Computed values

formula	space group	case	method	remark	result
Y2MnCo8Cu	P-6m2	-	DFT (r2SCAN)	-	calculated E_gap 0.00 eV
Y2MoN3	#63	-	DFT (r2SCAN)	-	V/N 13.2 Å3/atom
MoS4 (molybdenum tetrasulfide)	#1	-	r2SCAN+rVV10	-	net magnetic moment μ 0.00 Bohr magnetons per atom
Hf6GaSb	#200	-	DFT (r2SCAN)	-	shear modulus 50.5 GPa; Young's modulus 133 GPa
Co3In3P4	#225	-	r2SCAN+rVV10	-	net magnetic moment μ 0.00 Bohr magnetons per atom
AgCu3MnTeO6	#5	-	r2SCAN+U	-	net magnetic moment μ 0.00 Bohr magnetons per atom
Rb3SmSb2	Pccm	-	r2SCAN+rVV10	-	mass density 3.86 g/cm3; energy relative to competing phases 41 meV atom⁻¹
LiAgSn2F10·2H2O	#1	-	hybrid DFT (HSE06)	-	calculated E_g^dir 4.20 eV; calculated E_gap with SO coupling 4.13 eV
ZnSn3Sb2 (013) surface	#51	-	r2SCAN+rVV10	-	E_surf 0.69 J m⁻²
MnFe2CoPt4	#123	-	PBEsol with spin-orbit coupling in second variation	-	anisotropy constant K calculated with the PBEsol functional -1.19 MJ/m³; magnetic anisotropy energy per magnetic atom (PBEsol) -0.207 meV; orbital magnetic moment of the most magnetic atom (PBEsol) 0.050 Bohr magnetons
Pd2Au2MoTe5	#63	-	r2SCAN+rVV10	-	calculated E_gap 0.00 eV
NiScSe	#10	-	r2SCAN+rVV10	-	enthalpy of formation -1.20 eV atom⁻¹
MgGa2SiAs4	P-42m	-	hybrid DFT (HSE06)	-	calculated E_g^dir 1.12 eV
Zn3SnO5	#51	-	r2SCAN+rVV10	-	V/N 11.6 Å3/atom
NbWCo2	#160	-	DFT (r2SCAN)	-	V/N 13.5 Å3/atom
TiTaBi2	#100	-	r2SCAN+rVV10	-	net magnetic moment μ 0.01 Bohr magnetons per atom
LuTi3Nb2Mn12	Cm	-	DFT (r2SCAN)	-	V/N 15.0 Å3/atom
CuW2O6	Immm	-	DFT (r2SCAN)	-	calculated E_gap 0.00 eV
Al2B5	#175	-	DFT (r2SCAN)	-	net magnetic moment μ 0.00 Bohr magnetons per atom
AgNbO3	Pm-3m	-	G₀W₀@r2SCAN (with r2SCAN's spin-orbit coupling added)	-	calculated lowest direct G₀W₀ quasiparticle gap including SOC 3.02 eV; calculated ΔE_g (direct minus fundamental, SOC-corrected G0W0) 0.34 eV
TbInZrS5	P4/nmm	-	r2SCAN+rVV10	4f moments left out	net magnetic moment μ 0.00 Bohr magnetons per atom
YHfGe2N5	Cmme	-	DFT (r2SCAN)	-	net magnetic moment μ 0.00 Bohr magnetons per atom
Li4Mn2(CO3)3(O2)3	R3c	-	r2SCAN+U	-	enthalpy of formation -1.54 eV atom⁻¹
HfV(BO3)2	#148	-	r2SCAN+U	-	V/N 10.1 Å3/atom
Ca2NiRh5B2	#127	-	DFT-PBEsol	-	net magnetic moment μ 0.10 Bohr magnetons per atom
ThMnAlGe	#63	-	DFT (r2SCAN)	-	shear modulus 59 GPa; Young's modulus 145 GPa
Mg4MnBi2Te2	#156	-	hybrid DFT (HSE06)	-	calculated E_g^dir 1.09 eV
HfCuAsSe	P3m1	element: Cu	r2SCAN, harmonic	-	lowest Γ-point optical phonon frequency (r2SCAN, negative if imaginary) 105 cm⁻¹; r2SCAN maximum zone-center phonon frequency without the nonanalytic correction 257 cm⁻¹; lowest cell-doubling phonon frequency (r2SCAN, negative if imaginary) 35 cm⁻¹; frequency of the leading phonon instability in r²SCAN (negative, 0 if no mode is unstable) 0 cm⁻¹; ω_max (r2SCAN) 282 cm⁻¹; ⟨ω_ph⟩ (r2SCAN) 153 cm⁻¹
Fe2AlVO6	R3	-	r2SCAN+U	-	net magnetic moment μ 0.80 Bohr magnetons per atom
Mn2Au3Si	#11	-	DFT (r2SCAN)	-	V/N 16.4 Å3/atom
Ti8Tc3Ni5	#221	-	DFT (r2SCAN)	-	largest site-resolved magnetic moment 0.62 Bohr magnetons; saturation magnetisation μ_0M_s 0.00 T; absolute DOS spin polarization at E_F 0.00 %; energetic preference for ferromagnetism over the lowest-lying alternative ordering -5 meV per magnetic atom
Hf2TiNbGe2	#115	-	DFT (r2SCAN)	-	net magnetic moment μ 0.00 Bohr magnetons per atom